First-principles data

ωB97M-V/SMD//B3LYP-D4 gives the intermediate in the aqueous cleavage of the Si-O bond of Si(OH)2-O in the ring Si(OH)2O(SiH2O)2 (a cluster model of strained SiO2) by F⁻ with NH4⁺ (3 further explicit waters, etchant at 1 mol/L, its parts already together, associative path; at this point: adduct) a Si-O Wiberg bond order (bond to the leaving group) of 0.50, an intrinsic atomic orbital charge on the central Si of 1.90 e, an intrinsic atomic orbital charge on the leaving O of -1.03 e and a Si-F Wiberg bond order (new bond) of 0.49. ωB97M-V/SMD//B3LYP-D4 predicts that the fourth intermediate in the aqueous cleavage of the Si-O bond of SiF3-OSi(OH)3 (a cluster model of SiO2) by acid hydrolysis with H3O⁺ (2 further explicit waters, etchant at 1 mol/L, associative path; at this point: adduct) has a Si-O Wiberg bond order (bond to the leaving group) of 0.27, an intrinsic atomic orbital charge on the central Si of 2.00 e and an intrinsic atomic orbital charge on the leaving O of -0.83 e. ωB97M-V/SMD//B3LYP-D4 gives the second intermediate in the aqueous cleavage of the Si-O bond of Si(OH)F2-OH by H2PO4⁻ (3 further explicit waters, etchant at 1 mol/L, associative path; at this point: adduct) a Si-O Wiberg bond order (bond to the leaving group) of 0.43, an intrinsic atomic orbital charge on the central Si of 1.98 e and an intrinsic atomic orbital charge on the leaving O of -0.72 e. ωB97M-V/SMD//B3LYP-D4 predicts that the second transition state in the aqueous cleavage of the Si-O bond of Si(CH3)(OH)2-OSiH3 (a cluster model of a low-k organosilicate) by water (6 further explicit waters, in pure water, associative path; at this point: Si-O breaks) has a Si-O Wiberg bond order (bond to the leaving group) of 0.23, an intrinsic atomic orbital charge on the central Si of 1.79 e and an intrinsic atomic orbital charge on the leaving O of -1.04 e. ωB97M-V/SMD//B3LYP-D4 predicts that the intermediate in the aqueous cleavage of the Si-O bond of Si(OH)3-OSi(NH2)3 (a cluster model of silicon oxynitride) by HF (3 further explicit waters, etchant at 1 mol/L, associative path; at this point: adduct) has a Si-O Wiberg bond order (bond to the leaving group) of 0.55, an intrinsic atomic orbital charge on the central Si of 1.91 e, an intrinsic atomic orbital charge on the leaving O of -1.03 e and a Si-F Wiberg bond order (new bond) of 0.47. ωB97M-V/SMD//B3LYP-D4 predicts that SiF3-OSi(OH)3 + H2O (aq), TS3 of Si-O cleavage, SiO2 cluster model (4 further explicit waters, in pure water, associative path; at this point: H transfer) has a Si-O Wiberg bond order (bond to the leaving group) of 0.43, an intrinsic atomic orbital charge on the central Si of 2.02 e and an intrinsic atomic orbital charge on the leaving O of -0.93 e. ωB97M-V/SMD//B3LYP-D4 gives the first intermediate of Si–O bond scission in Si(OH)F2-OSiH3 (SiO2 cluster model) by H3PO4 in water (1 further explicit water, etchant at 1 mol/L, associative path; at this point: adduct) a Si-O Wiberg bond order (bond to the leaving group) of 0.66, an intrinsic atomic orbital charge on the central Si of 1.98 e and an intrinsic atomic orbital charge on the leaving O of -1.01 e. ωB97M-V/SMD//B3LYP-D4 gives the first transition state in the aqueous cleavage of the Si-O bond of Si(OH)3-OPO(OH)2 (a cluster model of phosphosilicate glass) by HF with HCl (3 further explicit waters, etchant at 1 mol/L, its parts already together, associative path; at this point: Si-F forms and H transfer) a Si-O Wiberg bond order (bond to the leaving group) of 0.62, an intrinsic atomic orbital charge on the central Si of 1.93 e, an intrinsic atomic orbital charge on the leaving O of -0.97 e and a Si-F Wiberg bond order (forming bond) of 0.24. ωB97M-V/SMD//B3LYP-D4 predicts that the second transition state in the aqueous cleavage of the Si-O bond of Si(OSiH3)3-OH (a cluster model of SiO2) by water (helped by F⁻) (3 further explicit waters, etchant at 1 mol/L, associative path; at this point: 2 H transfers) has a Si-O Wiberg bond order (bond to the leaving group) of 0.50, an intrinsic atomic orbital charge on the central Si of 1.86 e and an intrinsic atomic orbital charge on the leaving O of -0.82 e. ωB97M-V/SMD//B3LYP-D4 predicts that the second intermediate in the aqueous cleavage of the Si-O bond of SiH(OSiH3)2-OSiH3 (a cluster model of hydrogen silsesquioxane) by HF2⁻ (3 further explicit waters, etchant at 1 mol/L, associative path; at this point: adduct) has a Si-O Wiberg bond order (bond to the leaving group) of 0.68, an intrinsic atomic orbital charge on the central Si of 1.67 e, an intrinsic atomic orbital charge on the leaving O of -1.00 e and a Si-F Wiberg bond order (new bond) of 0.48. ωB97M-V/SMD//B3LYP-D4 gives the first transition state in the aqueous cleavage of the Si-O bond of Si(OH)2-O in the ring Si(OH)2O(SiH2O)2 (a cluster model of strained SiO2) by HF with H3PO4 (3 further explicit waters, etchant at 1 mol/L, its parts already together, associative path; at this point: Si-F forms) a Si-O Wiberg bond order (bond to the leaving group) of 0.69, an intrinsic atomic orbital charge on the central Si of 1.91 e, an intrinsic atomic orbital charge on the leaving O of -1.01 e and a Si-F Wiberg bond order (forming bond) of 0.20. ωB97M-V/SMD//B3LYP-D4 predicts that the second TS in the Si-O bond-breaking reaction of the SiO2 model cluster Si(OSiH3)(OH)2-OH with H2PO4⁻(aq) (3 further explicit waters, etchant at 1 mol/L, associative path; at this point: H transfer) has a Si-O Wiberg bond order (bond to the leaving group) of 0.47, an intrinsic atomic orbital charge on the central Si of 1.87 e and an intrinsic atomic orbital charge on the leaving O of -0.80 e.